First-principles data

- Hg5ZnS2Te4 (P3m1), +1% uniaxial strain along [1-100]: SOGGA total energy per atom referenced to zero strain 0.301 meV per atom, σ_uniaxial (tensile > 0) 0.378 GPa
- CdI2-type NiO2, +1.12% shear strain between [11-20] and [1-100]: rev-vdW-DF2 total energy per atom referenced to zero strain 0.497 meV per atom, τ 1.440 GPa
- ordered TiI2.5Br0.5 (Amm2, #38), +3% biaxial strain in the (001) plane, other dimensions held: r2SCAN+D3(BJ) (remark: doubtful: two programs disagree under rev-vdW-DF2) total energy per atom referenced to zero strain 7.721 meV per atom
- Cu5Sn (R32, #155), +1.5% shear strain between [1-100] and [0001]: PET-MAD-S 1.6 (machine-learned potential) total energy per atom referenced to zero strain 0.439 meV per atom, τ 0.723 GPa
- Zr3TaC2N2 (R-3m, #166), +1% biaxial strain in the (0001) plane: PET-OMat-S (machine-learned potential) total energy per atom referenced to zero strain 3.351 meV per atom, average in-plane stress (σ_xx + σ_yy)/2 (tensile > 0) 4.400 GPa
- ordered BaMgAl0.25Ga0.75 (I4mm, #107), +1.5% uniaxial strain along [110], other dimensions held: DFT (PBEsol) total energy per atom referenced to zero strain 0.904 meV per atom, σ_uniaxial (tensile > 0) 0.769 GPa
- Ti3Te4 (R-3, #148), +2% biaxial strain in the (0001) plane: PET-OMat-S (machine-learned potential) total energy per atom referenced to zero strain 3.019 meV per atom, average in-plane stress (σ_xx + σ_yy)/2 (tensile > 0) 0.801 GPa
- W3MoSi8 (Cmmm), +3.6% biaxial strain in the (010) plane, other dimensions held: PET-MAD-S 1.6 (machine-learned potential) total energy per atom referenced to zero strain 48.24 meV per atom, average in-plane stress (σ_xx + σ_yy)/2 (tensile > 0) 14.91 GPa
- CeNF (R-3m, #166), +1.8% shear strain between [1-100] and [0001]: DFT (PBEsol) total energy per atom referenced to zero strain 0.965 meV per atom, τ 1.233 GPa
- Sn3Pb3S2Te4 (Pm, #6), +1% uniaxial strain along [100], other dimensions held: PET-OMat-S (machine-learned potential) total energy per atom referenced to zero strain 0.494 meV per atom, σ_uniaxial (tensile > 0) 0.502 GPa
- K3AlF6 (Fm-3m), +2% biaxial strain in the (001) plane: DFT (PBEsol) total energy per atom referenced to zero strain 3.056 meV per atom, average in-plane stress (σ_xx + σ_yy)/2 (tensile > 0) 1.903 GPa
- CsLaSTe (R3m, #160), -3.6% biaxial strain in the (0001) plane, other dimensions held: DFT (r2SCAN) total energy per atom referenced to zero strain 26.03 meV per atom, average in-plane stress (σ_xx + σ_yy)/2 (tensile > 0) -3.213 GPa
- C4H6N4O3S2 (P-1), -0.5% biaxial strain in the (100) plane: r2SCAN+D4 total energy per atom referenced to zero strain 0.039 meV per atom, average in-plane stress (σ_xx + σ_yy)/2 (tensile > 0) -0.113 GPa
- Pt2AuSn4 (R-3m, #166), +2% biaxial strain in the (0001) plane: PET-OMat-S (machine-learned potential) total energy per atom referenced to zero strain 7.348 meV per atom, average in-plane stress (σ_xx + σ_yy)/2 (tensile > 0) 2.508 GPa
- Ru2NiCuAl2 (P4mm), -0.5% uniaxial strain along [100]: MACE-MPA-0 (machine-learned potential) total energy per atom referenced to zero strain 0.165 meV per atom, σ_uniaxial (tensile > 0) -0.814 GPa
- monoclinic MgWO4, +1.5% uniaxial strain along [100], other dimensions held: DFT (PBEsol) total energy per atom referenced to zero strain 1.388 meV per atom, σ_uniaxial (tensile > 0) 3.188 GPa